According to HSE06 hybrid DFT, the InNiRuZr(110) surface in F-43m (4.5 Å film) (remark: doubtful: it includes the strain energy of another functional's geometry) has a surface energy of 1.55 J/m2.